DFT results

Crystal & Symmetry & Case & Functional & Remark & Result \\
\hline
TiCrP & P-62m & - & DFT-PBEsol & - & E$_{form}$ -1.1 eV atom⁻¹ \\
rock-salt titanium nitride(001) slab & - & 6.3 Å film & MEAM (force field) & - & surface energy per unit area 1.8 J/m^2 \\
SnBiSbTe$_{4}$ & R3m & 2D form, 2 layers & rev-vdW-DF2 & doubtful & ionization energy 5.0 eV \\
Ti3Zr2N5 & C2/m & - & DFT-PBE & doubtful: the k-mesh, or the interpolation on it, may be too coarse & average DOS within approximately ±0.4 eV of the Fermi level 0.427 states/eV per atom \\